Simulation summary

compound; space group; theory; result
ZnMg2O3; P-3m1; r2SCAN; "min ω_opt(Γ) 142 cm-1; maximum zone-center phonon frequency without the nonanalytic correction 635 cm-1"
Ta6CN2; P-31m; r2SCAN; "min ω_opt(Γ) 119 cm-1; maximum zone-center phonon frequency without the nonanalytic correction 694 cm-1"
wolframite-type WMnO4; -; r2SCAN+U; min ω_opt(Γ) 90 cm-1
α-MoO3; -; r2SCAN+D4; "min ω_opt(Γ) 44 cm-1; highest zone-centre phonon wavenumber with the longitudinal-optical (LO) correction 1063 cm-1; total (electronic + ionic) dielectric constant normal to the layers 6.35"
Han purple (CuBaSi2O6); I4/mmm; r2SCAN; "min ω_opt(Γ) -23 cm-1; maximum zone-center phonon frequency without the nonanalytic correction 1099 cm-1"
TeS2; R-3m; HSE06+D3; "min ω_opt(Γ) -68 cm-1; maximum zone-center phonon frequency without the nonanalytic correction 313 cm-1"
Zr31SiN32; Pm-3m; r2SCAN; "min ω_opt(Γ) -115 cm-1; maximum zone-center phonon frequency without the nonanalytic correction 545 cm-1"
Mo2HfO8; C2/m; r2SCAN+rVV10; "min ω_opt(Γ) 80 cm-1; highest zone-centre phonon wavenumber with the longitudinal-optical (LO) correction 1000 cm-1; total (electronic + ionic) dielectric constant normal to the layers 12.13"
Al7InLa7SbO24; P1; r2SCANh; "min ω_opt(Γ) 65 cm-1; maximum zone-center phonon frequency without the nonanalytic correction 807 cm-1"
VLa3O6; Cmc2_1; r2SCAN; min ω_opt(Γ) 64 cm-1
Mg4Te3S; Pmm2; r2SCAN+rVV10; "min ω_opt(Γ) 48 cm-1; highest zone-centre phonon wavenumber with the longitudinal-optical (LO) correction 356 cm-1"
V4GaC2; P63/mmc; r2SCAN; "min ω_opt(Γ) 54 cm-1; maximum zone-center phonon frequency without the nonanalytic correction 692 cm-1"